compound & space group & case & method & remark & defect formation energy [eV] \\
\hline
NbPdGe & P-62m & neutral Ge-on-Pd antisite, 27-atom cell, from the pure elements & vdW-DF-C09 & doubtful: it includes the strain energy of another functional's geometry & 1.42 \\
Ca$_{5}$Mg$_{4}$Al & P4/mmm & $\mathrm{Ca_{Al}}^{0}$ defect, 40-atom cell, μ$_{i}$ = μ$_{i}$(pure element) & DFT-PBEsol & - & 0.65 \\
TaNiGe & P$\bar{6}$2m & $\mathrm{Ni_{Ge}}^{0}$ defect (next to 6 Ni and 3 Ta), 27-atom cell, μ$_{i}$ = μ$_{i}$(pure element) & DFT-PBEsol & - & 0.19 \\
NaGeP & R3m & $\mathrm{Na_{i}}^{0}$ defect, 48-atom cell, μ$_{i}$ = μ$_{i}$(pure element) & SCAN & doubtful: it includes the strain energy of another functional's geometry & 1.34 \\
InB$_{4}$PSb$_{4}$ & I$\bar{4}$ & $\mathrm{In_{i}}^{0}$ defect, 30-atom cell, μ$_{i}$ = μ$_{i}$(pure element) & DFT-r2SCAN & - & 4.64 \\
ordered In$_{0.5}$Ga$_{0.5}$S$_{0.75}$Te$_{0.25}$ & Pm & $\mathrm{Te_{In}}^{0}$ defect (6-fold site), 32-atom cell, μ$_{i}$ = μ$_{i}$(pure element) & DFT-r2SCAN & - & 2.25 \\
Ag$_{14}$InSn & P4/mmm & $\mathrm{In_{Ag}}^{0}$ defect (site 2 of 5), 32-atom cell, μ$_{i}$ = μ$_{i}$(pure element) & DFT-HSE06 & doubtful: it includes the strain energy of another functional's geometry & -0.19 \\
BaCa$_{2}$As$_{2}$O$_{8}$ & R$\bar{3}$ & $\mathrm{V_{Ca}}^{0}$ defect, 26-atom cell, μ$_{i}$ = μ$_{i}$(pure element) & SCAN+rVV10 & doubtful: it includes the strain energy of another functional's geometry & 11.17 \\
SnGe3 & P3m1 & neutral Sn-on-Ge antisite (site 2 of 6), 32-atom cell, Sn-rich & PET-OMat-S (machine-learned potential) & - & 0.20 \\
Cu$_{2}$InSe$_{2}$S & Cc & $\mathrm{S_{Se}}^{0}$ defect (next to 2 Cu and 2 In), 36-atom cell, μ$_{i}$ = μ$_{i}$(pure element) & BEEF-vdW & doubtful: it includes the strain energy of another functional's geometry & -0.32 \\
LiCuAl$_{2}$Se$_{4}$ & I$\bar{4}$ & $\mathrm{Al_{Cu}}^{0}$ defect, 64-atom cell, μ$_{i}$ = μ$_{i}$(pure element) & DFT-PBEsol & - & 2.25 \\
TiNbMo$_{2}$Al$_{12}$ & I4/mmm & $\mathrm{V_{Mo}}^{0}$ defect, 32-atom cell, μ$_{i}$ = μ$_{i}$(pure element) & DFT-r2SCAN & - & 1.72 \\
zinc diarsenide (ZnAs$_{2}$) & I4$_{1}$22 & $\mathrm{Zn_{As}}^{0}$ defect, 24-atom host supercell, Zn-rich regime & DFT-r2SCAN & doubtful & 1.75 \\
CsBC$_{4}$N$_{4}$ & I4$_{1}$/a & $\mathrm{V_{Cs}}^{0}$ defect, 40-atom cell, μ$_{i}$ = μ$_{i}$(pure element) & PET-OMat-S+D3(BJ) (machine-learned potential) & - & 4.27 \\
Ba3Ti2PbO9 & P-3m1 & neutral O vacancy (next to 2 Ti), 30-atom cell, from the pure elements & vdW-DF-cx & doubtful: it includes the strain energy of another functional's geometry & 1.82 \\
GaAl$_{6}$PAs$_{6}$ & R3m & $\mathrm{V_{As}}^{0}$ defect (site 2 of 6), 42-atom cell, μ$_{i}$ = μ$_{i}$(pure element) & DFT-r2SCAN & - & 4.55 \\
ordered In$_{0.5}$Al$_{0.5}$O & R$\bar{3}$m & $\mathrm{V_{Al}}^{0}$ defect, 28-atom cell, μ$_{i}$ = μ$_{i}$(pure element) & DFT-HSE06 & doubtful: it includes the strain energy of another functional's geometry & 12.22 \\
Mg$_{6}$ZnGa & C2/m & $\mathrm{V_{Mg}}^{0}$ defect (next to 1 Ga, 10 Mg and 1 Zn), 32-atom cell, μ$_{i}$ = μ$_{i}$(pure element) & PET-OMat-S (machine-learned potential) & - & 0.60 \\
HfTi4N & P-1 & neutral Hf-on-Ti antisite (14-fold site), 36-atom cell, from the pure elements & rev-vdW-DF2 & doubtful: it includes the strain energy of another functional's geometry & 0.06 \\
Co3Cu3Te8 & R-3m & neutral Cu-on-Te antisite (next to 2 Co and 2 Cu), 28-atom cell, from the pure elements & DFT-HSE06 & doubtful: it includes the strain energy of another functional's geometry & 2.04 \\
V$_{2}$CrCo & P4/mmm & $\mathrm{Co_{Cr}}^{0}$ defect, 32-atom cell, μ$_{i}$ = μ$_{i}$(pure element) & BEEF-vdW & doubtful: it includes the strain energy of another functional's geometry & 0.06 \\
Sr$_{4}$Au$_{2}$N & I4/mmm & $\mathrm{V_{Sr}}^{0}$ defect (10-fold site), 35-atom cell, μ$_{i}$ = μ$_{i}$(pure element) & rev-vdW-DF2 & doubtful: it includes the strain energy of another functional's geometry & 1.89 \\
In2Al2PSb3 & Pm & neutral Al-on-P antisite, 32-atom cell, from the pure elements & DFT-HSE06 & doubtful: it includes the strain energy of another functional's geometry & 2.23 \\
TiTa$_{2}$Nb$_{3}$C$_{3}$ & R3 & $\mathrm{V_{Ti}}^{0}$ defect, 36-atom cell, μ$_{i}$ = μ$_{i}$(pure element) & PET-MAD-S 1.6 (machine-learned potential) & - & 4.88 \\